Simulation summary

We ran r2SCAN+rVV10 on Ge,Ce-codoped polar orthorhombic Hf0.5Zr0.5O2 (Pca2₁) with 6.25% Ge and 6.25% Ce on the cation sites (stress-free, one quasi-random Hf14Zr14Ge2Ce2O64 cell) and found that its average Born effective charge of Ge is 4.40 e, its average Born effective charge of Hf is 5.27 e, its average Born effective charge of Zr is 5.34 e, its average Born effective charge of Ce is 5.55 e and its average Born effective charge of O is -2.63 e.